Calculated properties

[HSEsol] TiMoVCrC₂ [P4mm]: elastic stiffness coefficient c33 = 539.5 GPa, elastic stiffness coefficient c44 = 153.0 GPa, Poisson's ratio νH in the Hill approximation = 0.240, vL (polycrystal) = 8.741 km/s, polycrystalline transverse sound velocity = 5.115 km/s, θD from elastic constants = 766.0 K
[GGA-PBEsol] CsBaF3 [R3c]: elastic stiffness coefficient c33 = 30.38 GPa, elastic stiffness coefficient c44 = 12.74 GPa, Poisson's ratio νH in the Hill approximation = 0.342, vL (polycrystal) = 3.196 km/s, polycrystalline transverse sound velocity = 1.565 km/s, θD from elastic constants = 180.7 K
[GGA-PBEsol] Zr4Au [I4/mmm]: elastic stiffness coefficient c33 = 143.0 GPa, elastic stiffness coefficient c44 = 62.93 GPa, unscreened plasma energy averaged over polarisation directions = 3.390 eV, c-axis unscreened plasma energy = 3.072 eV, product of resistivity and electron mean free path, averaged over directions = 16.79 10⁻¹⁶ Ω m², in-plane ρ0 × λ (⊥ c) = 15.17 10⁻¹⁶ Ω m²
[GGA-PBEsol] CaMgAu₂In₂ [P3̄m1]: elastic stiffness coefficient c33 = 46.48 GPa, elastic stiffness coefficient c44 = 18.03 GPa, Poisson's ratio νH in the Hill approximation = 0.354, vL (polycrystal) = 3.096 km/s, polycrystalline transverse sound velocity = 1.472 km/s, θD from elastic constants = 176.9 K
[GGA-PBEsol] Ca₂Cu₃Si [R3̄m]: elastic stiffness coefficient c33 = 135.9 GPa, elastic stiffness coefficient c44 = 37.79 GPa, unscreened plasma energy averaged over polarisation directions = 4.913 eV, ħω_p,ab = 4.389 eV, c-axis unscreened plasma energy = 5.820 eV, product of resistivity and electron mean free path, averaged over directions = 13.13 10⁻¹⁶ Ω m²
[GGA-PBEsol] TiPd₅Sb [P4/mmm]: elastic stiffness coefficient c33 = 218.1 GPa, elastic stiffness coefficient c44 = 62.67 GPa, Poisson's ratio νH in the Hill approximation = 0.350, vL (polycrystal) = 4.851 km/s, polycrystalline transverse sound velocity = 2.332 km/s, θD from elastic constants = 307.4 K
[HSE] WAlB₄ [P6/mmm]: elastic stiffness coefficient c33 = 446.8 GPa, elastic stiffness coefficient c44 = 53.68 GPa, Poisson's ratio νH in the Hill approximation = 0.295, vL (polycrystal) = 7.094 km/s, polycrystalline transverse sound velocity = 3.822 km/s, θD from elastic constants = 620.6 K
[GGA-PBEsol] In₄AlPBi₄ [I4̄m2]: elastic stiffness coefficient c33 = 56.59 GPa, elastic stiffness coefficient c44 = 21.76 GPa, Poisson's ratio νH in the Hill approximation = 0.320, vL (polycrystal) = 3.110 km/s, polycrystalline transverse sound velocity = 1.600 km/s, θD from elastic constants = 164.8 K
[GGA-PBEsol] CsNaS [R3̄m]: elastic stiffness coefficient c33 = 13.72 GPa, elastic stiffness coefficient c44 = 11.91 GPa, Poisson's ratio νH in the Hill approximation = 0.292, vL (polycrystal) = 2.734 km/s, polycrystalline transverse sound velocity = 1.482 km/s, θD from elastic constants = 153.2 K
[vdW-DF2] AlGa₃O₄F₄ [P6̄m2]: elastic stiffness coefficient c33 = 361.8 GPa, elastic stiffness coefficient c44 = 45.01 GPa, Poisson's ratio νH in the Hill approximation = 0.311, vL (polycrystal) = 7.224 km/s, polycrystalline transverse sound velocity = 3.783 km/s, θD from elastic constants = 546.5 K
[GGA-PBEsol] ScKF₄ [P4/mmm]: elastic stiffness coefficient c33 = 135.7 GPa, elastic stiffness coefficient c44 = 21.14 GPa, Poisson's ratio νH in the Hill approximation = 0.293, vL (polycrystal) = 6.271 km/s, polycrystalline transverse sound velocity = 3.392 km/s, θD from elastic constants = 475.4 K
[DFT-LDA] ZnSnSeO6 [P312]: elastic stiffness coefficient c33 = 196.7 GPa, elastic stiffness coefficient c44 = 29.48 GPa, Poisson's ratio νH in the Hill approximation = 0.353, vL (polycrystal) = 5.949 km/s, polycrystalline transverse sound velocity = 2.836 km/s, θD from elastic constants = 432.3 K